DFT results

According to r2SCAN meta-GGA, Hf4C3N (R-3m) has an interband imaginary permittivity ε″ at 0.5 eV of 24, an interband imaginary permittivity ε″ at 0.75 eV of 22, an interband imaginary permittivity ε″ at 1 eV of 10, an interband imaginary permittivity ε″ at 1.25 eV of 6.8, an interband imaginary permittivity ε″ at 1.5 eV of 7.8 and an interband imaginary permittivity ε″ at 2 eV of 5.8.

According to r2SCAN meta-GGA, Sr2MgAl3Ge4 (P-4m2) has an interband imaginary permittivity ε″ at 3 eV of 21 and an interband imaginary permittivity ε″ at 5 eV of 5.9.

At the r2SCAN meta-GGA level, Mg8PdZn2 (C2/m) shows an interband imaginary permittivity ε″ at 3 eV of 5.9 and an interband imaginary permittivity ε″ at 5 eV of 1.8.

At the r2SCAN meta-GGA level, Ca6Mg5Ag (Cmmm) shows an interband imaginary permittivity ε″ at 0.5 eV of 27, an interband imaginary permittivity ε″ at 0.75 eV of 7.7, an interband imaginary permittivity ε″ at 1 eV of 5.5, an interband imaginary permittivity ε″ at 1.25 eV of 10, an interband imaginary permittivity ε″ at 1.5 eV of 8.0 and an interband imaginary permittivity ε″ at 2 eV of 7.4.